Computed values

[ωB97M-V without VV10//ωB97X-D3(BJ)] gaseous [LiI]2, name: lithium iodide dimer (remark: not checked against measurements): electronic contribution to the mean static polarizability = 13.6 Å3